{"compound": "gas-phase EI fragmentation SnH3(NiPr2) + e⁻ → [NiPr2]⁺ (rearrangement ion) + SnH3 + 2e⁻", "method": "ωB97M-V//ωB97X-D3(BJ)", "remark": "not checked against measurements", "E_th (thermochemical, 0 K) [eV]": 7.59}
{"compound": "the gas-phase dissociative ionization e⁻ + Al(vinyl)2 → Al(vinyl) + C2H3⁺ + 2 e⁻", "method": "r2SCAN-D4//ωB97X-D3(BJ)", "remark": "not checked against measurements", "E_th (thermochemical, 0 K) [eV]": 11.09}
{"compound": "electron-impact dissociative attachment of NbCl5 gas forming NbCl4 and Cl⁻", "method": "ωB97M-V//ωB97X-D3(BJ)", "remark": "not checked against measurements", "E_th (thermochemical, 0 K) [eV]": -0.86}
{"compound": "F-atom loss on electron ionization of gaseous NiFCl (products: NiCl⁺ + F + 2 e⁻)", "method": "B2GP-PLYP-D3(BJ)//ωB97X-D3(BJ)", "remark": "not checked against measurements", "E_th (thermochemical, 0 K) [eV]": 13.93}
{"compound": "the gas-phase dissociative electron attachment e⁻ + CF → C + F⁻", "method": "PBE0-D3(BJ)//ωB97X-D3(BJ)", "remark": "not checked against measurements", "E_th (thermochemical, 0 K) [eV]": 2.53}
{"compound": "gas-phase dissociative electron attachment e⁻ + InMe2Cl → InMe2 + Cl⁻", "method": "r2SCAN-D4//ωB97X-D3(BJ)", "remark": "not checked against measurements", "E_th (thermochemical, 0 K) [eV]": 0.72}
{"compound": "electron-impact dissociative attachment of InF(NH2) gas forming In(NH2) and F⁻", "method": "CCSD(T)//ωB97X-D3(BJ)", "remark": "not checked against measurements", "E_th (thermochemical, 0 K) [eV]": -0.25}
{"compound": "gas-phase dissociative ionization e⁻ + i-C4H10 → iBu⁺ (rearranged) + H + 2 e⁻", "system": "parent molecule: isobutane", "method": "r2SCAN-D4//ωB97X-D3(BJ)", "E_th (thermochemical, 0 K) [eV]": 10.56}
{"compound": "the gas-phase ion-pair formation e⁻ + InBr3(PMe3) → InBr3⁻ + PMe3⁺ + e⁻", "method": "ωB97M-V//ωB97X-D3(BJ)", "remark": "not checked against measurements", "E_th (thermochemical, 0 K) [eV]": 6.79}
{"compound": "gas-phase dissociative ionization e⁻ + Rh(C5Me5)(C2H4) → Rh(C2H4) + C5Me5⁺ + 2 e⁻", "method": "r2SCAN-D4//ωB97X-D3(BJ)", "remark": "not checked against measurements", "E_th (thermochemical, 0 K) [eV]": 9.88}
{"compound": "gas-phase dissociative ionization e⁻ + TiCpBr → TiBr + Cp⁺ + 2 e⁻", "method": "r2SCAN-D4//ωB97X-D3(BJ)", "remark": "not checked against measurements", "E_th (thermochemical, 0 K) [eV]": 12.66}
{"compound": "reaction MoCl(CO)5(g) + e⁻ → MoCl(CO)4⁻(g) + CO(g)", "method": "B2GP-PLYP-D3(BJ)//ωB97X-D3(BJ)", "remark": "not checked against measurements", "E_th (thermochemical, 0 K) [eV]": -2.54}
{"compound": "O-atom loss on electron ionization of gaseous HOCO (products: C(OH)⁺ + O + 2 e⁻)", "system": "parent molecule: hydroxyformyl radical", "method": "PBE0-D3(BJ)//ωB97X-D3(BJ)", "remark": "not checked against measurements", "E_th (thermochemical, 0 K) [eV]": 14.86}
{"compound": "gas-phase dissociative electron attachment e⁻ + tBuBr → CH3CBrCH3⁻ + CH3", "system": "parent molecule: tert-butyl bromide", "method": "B2GP-PLYP-D3(BJ)//ωB97X-D3(BJ)", "remark": "not checked against measurements", "E_th (thermochemical, 0 K) [eV]": 2.99}
{"compound": "gas-phase dissociative ionization e⁻ + SnCl3(NHtBu) → SnCl2(NHtBu)⁺ + Cl + 2 e⁻", "method": "PBE0-D3(BJ)//ωB97X-D3(BJ)", "remark": "not checked against measurements", "E_th (thermochemical, 0 K) [eV]": 11.17}
{"compound": "dissociative (e,2e) reaction of gas-phase CoFCl leading to neutral CoCl and the F⁺ ion", "method": "PBE0-D3(BJ)//ωB97X-D3(BJ)", "remark": "not checked against measurements", "E_th (thermochemical, 0 K) [eV]": 22.45}
{"compound": "dissociative electron attachment to gas-phase MoF4Cl yielding MoF3Cl⁻ + F", "method": "B2GP-PLYP-D3(BJ)//ωB97X-D3(BJ)", "remark": "not checked against measurements", "E_th (thermochemical, 0 K) [eV]": 1.47}
{"compound": "gas-phase dissociative ionization e⁻ + SnCl(NMe2)2 → Sn(NMe2)2 + Cl⁺ + 2 e⁻", "method": "PBE0-D3(BJ)//ωB97X-D3(BJ)", "remark": "not checked against measurements", "E_th (thermochemical, 0 K) [eV]": 15.37}
{"compound": "gas-phase dissociative ionization e⁻ + Ta(NtBu)(NEt2) → Ta(NtBu)⁺ + NEt2 + 2 e⁻", "method": "B2GP-PLYP-D3(BJ)//ωB97X-D3(BJ)", "remark": "not checked against measurements; a ground state's spin is unsure", "E_th (thermochemical, 0 K) [eV]": 10.66}
{"compound": "the gas-phase dissociative ionization e⁻ + RuMe(CO)2 → RuMe(CO) + CO⁺ + 2 e⁻", "method": "B2GP-PLYP-D3(BJ)//ωB97X-D3(BJ)", "remark": "not checked against measurements", "E_th (thermochemical, 0 K) [eV]": 15.76}
{"compound": "the gas-phase ion-pair formation e⁻ + CH2FI → CH2F⁺ + I⁻ + e⁻", "method": "B2GP-PLYP-D3(BJ)//ωB97X-D3(BJ)", "remark": "not checked against measurements", "E_th (thermochemical, 0 K) [eV]": 8.28}
{"compound": "gas-phase dissociative ionization e⁻ + Ga(CH2SiMe3)Cl2 → Ga(CH2SiMe3)Cl⁺ + Cl + 2 e⁻", "method": "ωB97M-V//ωB97X-D3(BJ)", "remark": "not checked against measurements", "E_th (thermochemical, 0 K) [eV]": 10.94}
{"compound": "the gas-phase dissociative electron attachment e⁻ + TaCl → Ta⁻ + Cl", "method": "B2GP-PLYP-D3(BJ)//ωB97X-D3(BJ)", "remark": "not checked against measurements; includes a large, rough spin-orbit shift; a ground state's spin is unsure; spin-contaminated; an atom's spin-orbit lowering may be too small", "E_th (thermochemical, 0 K) [eV]": 4.47}
{"compound": "gas-phase ion-pair formation e⁻ + 4-MeOC6H4NH2 → C7H8NO⁺ (SMILES COc1ccc([NH])cc1) + H⁻ + e⁻", "system": "parent molecule: 4-methoxyaniline", "method": "ωB97M-V//ωB97X-D3(BJ)", "remark": "not checked against measurements", "E_th (thermochemical, 0 K) [eV]": 9.99}